{"compound": "thermal ALD of CuAl2 on Al-terminated θ-CuAl2(001) from [CuCl]3, then AlH(CH3)2", "system": "doses: 10 Pa for 2 s then 100 Pa for 10 s, with 5 s purges", "method": "a mean-field microkinetic model on r2SCAN+rVV10//rev-vdW-DF2 (worse than guessing on published processes)", "remark": "this model missed its lab check; growth may be false or begin too cold, as the functionals may put it too far downhill; growth from the precursor alone may be false; saturation is unsure, as dense layers rebuild the surface; unlimited, CVD-like growth from an endless supply of gas, off the film's composition, with solid C favoured; the amount may depend on the film's assumed reach; the co-reactant alone keeps depositing its own metal; not yet steady", "net Al growth per cycle (200 °C) [atoms/nm²]": 30000, "net Cu growth per cycle (200 °C) [atoms/nm²]": 66}
{"compound": "thermal ALD of NiAl on Al-terminated NiAl(100) from Ni(EtCp)2, then Al(CH3CH(CH2)CH3)3", "system": "doses: 10 Pa for 2 s then 100 Pa for 10 s, with 5 s purges", "method": "a mean-field microkinetic model on r2SCAN+rVV10//rev-vdW-DF2 (worse than guessing on published processes)", "remark": "this model missed its lab check; the model has no sink for the precursor's carbon, so any that stays limits growth; no growth of NiAl; that may be false, as this functional puts deposition too far uphill; the co-reactant alone keeps depositing its own metal", "net Al growth per cycle (100 °C) [atoms/nm²]": 0.0097, "net Ni growth per cycle (100 °C) [atoms/nm²]": 0.0065}